Simulation summary

At the HISS level, Ga4Re3MnSi4 (I4mm, tetragonal) shows a cell volume per atom of 13.1 A^3/atom.